Computed values

Calculations on Ca2Pt3AgZn4 (P-4m2) with DFT-r2SCAN yield an EFG V_zz (Ca) of 1.98 ×10²¹ V/m², an EFG asymmetry parameter η at the Ca site of 0.20, a magnitude of C_Q(Ca) of 1.95 MHz, a highest-frequency Ca NQR line of 0.417 MHz, an EFG V_zz (Ag) of 10.4 ×10²¹ V/m² and an EFG asymmetry parameter η at the Ag site of 0.00.
With DFT-r2SCAN, we obtain for Au2Nb3Ta4 (C2/m) a volume of 18 Å^3/atom.
Calculations on PuSr2NaTe4 (P2/m) with r²SCAN+rVV10 yield a hole mass along the b-axis of 0.32 m0, a m* of holes at 10° from the a-axis of 0.95 m0 and a hole effective mass at 10° from the c* axis of 1.5 m0.
Calculations on SnNi2Nb2 (Cmmm) with DFT-r2SCAN yield a mean Nb Bader volume of 14.9 Å³, a mean Ni Bader volume of 13.3 Å³ and a mean Sn Bader volume of 20.9 Å³.
With DFT-r2SCAN, we obtain for SnRh3La2 (R-3m) an interband ε_2 at 0.5 eV of 37, an interband ε_2 at 0.75 eV of 38, an interband ε_2 at 1 eV of 39, an interband ε_2 at 1.25 eV of 32, an interband ε_2 at 1.5 eV of 25 and an interband ε_2 at 2 eV of 20.
Calculations on Ni2AgCl6 (P-31m) with r²SCAN+U yield an Ag atomic magnetic moment μ(Ag) of -0.28 μB and a Ni atomic magnetic moment μ(Ni) of 1.61 μB.
Calculations on Mn5Zn4Te3O18 (C2/c) with DFT-HSE06 yield a maximum magnitude of the atomic-sphere moment μ(Mn) of 4.12 μB.
With r²SCAN+U+rVV10 shifted to the HSE06 gap, we obtain for Rb3Mo2Cl9 (P63/mmc) an ordinary index n_o at 589 nm (E ⊥ c) of 1.88 and a refractive index for 589 nm light polarised parallel to the c-axis of 1.92.
With DFT-r2SCAN, we obtain for Zn8Cu2Fe (C2/m) a n(Fe 3d) per atom summed over filled states of 7.0, a centroid of the occupied Fe 3d PDOS (E_F = 0) of -2.42 eV, a n(Cu 3d) per atom summed over filled states of 9.8, a centroid of the occupied Cu 3d PDOS (E_F = 0) of -3.51 eV, a n(Zn 3d) per atom summed over filled states of 10 and a centroid of the occupied Zn 3d PDOS (E_F = 0) of -7.90 eV.
With DFT-r2SCAN, we obtain for AuPd2Ca2 (C2/c) a reflectance at 450 nm of 48 %, a reflectance at 550 nm of 48 %, a reflectance at 633 nm of 54 % and a reflectance at 650 nm of 55 %.
With r²SCAN+U, we obtain for Nb2CeRb2O7 (Cmcm) a n(Rb 4p) per atom summed over filled states of 5.9, a centroid of the occupied Rb 4p PDOS (E_F = 0) of -13.03 eV, a n(Ce 5d) per atom summed over filled states of 1.1, a centroid of the occupied Ce 5d PDOS (E_F = 0) of -6.26 eV, a n(Ce 4f) per atom summed over filled states of 1.2 and a centroid of the occupied Ce 4f PDOS (E_F = 0) of -1.68 eV.
Calculations on BiRh3 (Pm-3m) with DFT-r2SCAN yield a n(Rh 4d) per atom summed over filled states of 8.3, a centroid of the occupied Rh 4d PDOS (E_F = 0) of -2.28 eV, a n(Bi 6s) per atom summed over filled states of 1.7, a centroid of the occupied Bi 6s PDOS (E_F = 0) of -11.39 eV, a n(Bi 6p) per atom summed over filled states of 2.9 and a centroid of the occupied Bi 6p PDOS (E_F = 0) of -4.72 eV.